Computed values

Task: estimate the HSE06 (relaxed in HSE06) result for an O vacancy holding one H in amorphous InGaZnO4 (remark: a learned potential made the glass; not checked against measurements; the RPA puts such levels lower in energy; leaves out sites that trap nothing; some of its traps are shallow in r2SCAN, and may ionise in a larger cell).
Answer: standard deviation over sites of the transition level (+1/-1) 0.24 eV and standard deviation over sites of the transition level (+1/-1, after any downhill hop at each charge) 0.25 eV